hydroxylated (0001) surface of α-Al2O3 at a bridging OH coverage of 15.3 nm⁻², band of the rock of CH3 bonded to Si (mixed with the bend of OH bonded to two Al; the highest in wavenumber of 3 such; 3 modes per cell) at the reacting site after the step O-H* + SiMe3Cl → O-SiMe3* + HCl, 1.4 nm² per periodic cell by r2SCAN+rVV10 (remark: such values missed their lab check in r2SCAN+rVV10; the product may have lower forms) -> ω_harm (lowest mode of the band) 822 cm-1, ν̃_harm of the band's highest-wavenumber component 852 cm-1
(101) surface of α-cristobalite SiO2 with 4.9 Q³ silanols/nm², band of the bend of OH bonded to Si (mixed with the Si-O stretch of OH bonded to Si; the higher in wavenumber of 2 such; 4 modes per cell) at the reacting site after the step Hf-O-H* + HfCl4 → Hf-O-HfCl3* + HCl (earlier: HfCl4 binds at O-H and loses Cl as HCl, then H2O replaces the grafted group's Cl with OH, releasing HCl (three times)), 1.6 nm² per periodic cell by r2SCAN+rVV10 (remark: such values missed their lab check in r2SCAN+rVV10; the product may have lower forms) -> ω_harm (lowest mode of the band) 906 cm-1, ν̃_harm of the band's highest-wavenumber component 930 cm-1, harmonic wavenumber for polarization perpendicular to the surface 928 cm-1, band position (harmonic, electric vector parallel to the surface) 917 cm-1
β-Si3N4(0001) with 6.0 NH2 and 6.0 NH per nm², band of the symmetric N-H stretch of weakly hydrogen-bonded NH2 bonded to Si (7 modes per cell) at the reacting site before the step N-H* + MoF6 → N-MoF5* + HF, 1.5 nm² cell by r2SCAN+rVV10 (remark: such values missed their lab check in r2SCAN+rVV10) -> ω_harm (lowest mode of the band) 3496 cm-1, ν̃_harm of the band's highest-wavenumber component 3500 cm-1
otherwise H-passivated (110) surface of Si, band of the rock of GeH3 bonded to Si (mixed with the motion of the slab's own bonds; 2 modes per cell) at the reacting site before the step GeH3* → GeH* + H2(g) (at two bonded surface atoms (Si-GeH3 and Si-H)), 1.3 nm² per periodic cell by r2SCAN+rVV10 -> ω_harm (lowest mode of the band) 476 cm-1, ν̃_harm of the band's highest-wavenumber component 483 cm-1
H/Ge(001)-(2×1), band of the scissor of GeH2 bonded to two Ge (2 modes per cell) at the reacting site before the step H* + H* → H2(g) (with both atoms from the first of two neighbouring top atoms that aren't dimerised (GeH-H and GeH-H); each site atom also has an outer H), 2.6 nm² per periodic cell by r2SCAN+rVV10 -> ω_harm (lowest mode of the band) 834 cm-1, ν̃_harm of the band's highest-wavenumber component 849 cm-1, harmonic wavenumber for polarization perpendicular to the surface 849 cm-1, band position (harmonic, electric vector parallel to the surface) 834 cm-1
fluorinated monoclinic HfO2(-111), with 18.3 F per nm², band of the Hf-F stretch of F bonded to two Hf (mixed with the antisymmetric Hf-F stretch of F bonded to three Hf; skeletal bend at Hf bonded to five F and three O; 6 modes per cell), 1.3 nm² cell by r2SCAN+rVV10 (remark: such values missed their lab check in r2SCAN+rVV10; less sure, as it couples to atoms that were held) -> ω_harm (lowest mode of the band) 539 cm-1, ν̃_harm of the band's highest-wavenumber component 565 cm-1
bare Ru(0001), band of the rock of CH3 bonded to Ru and Si (mixed with the rock of CH3 bonded to Si; the 3rd highest in wavenumber of 3 such; 3 modes per cell) at the reacting site before the step Cl* + SiMe3* → SiMe3Cl (earlier: SiMe3Cl dissociates at its bond to Cl), 1.0 nm² cell by r2SCAN+rVV10 (remark: such values missed their lab check in r2SCAN+rVV10) -> ω_harm (lowest mode of the band) 680 cm-1, ν̃_harm of the band's highest-wavenumber component 707 cm-1
AlN(10-10), with one F on each top Al and one H on each top N, band of the antisymmetric Al-N stretch of NH bonded to three Al (mixed with the skeletal bend at NH bonded to three Al; skeletal bend at Al bonded to F and three N; 7 modes per cell), 0.9 nm² per periodic cell by r2SCAN+rVV10 -> ω_harm (lowest mode of the band) 651 cm-1, ν̃_harm of the band's highest-wavenumber component 657 cm-1